DFT results

TiCrS2 (space group P-3m1)
functional: PET-OMat-S (machine-learned potential)
mean atomic volume: 15.2 Å^3/atom

rhombohedral Bi5SbNi6 (space group R32)
functional: PBE
mean atomic volume: 19.7 Å^3/atom